Calculated properties

gas-phase dissociative electron attachment e⁻ + Sn(O)Me2 → SnMe2 + O⁻ by CCSD(T)//ωB97X-D3(BJ) (remark: not checked against measurements) -> thermochemical onset at 0 K 2.33 eV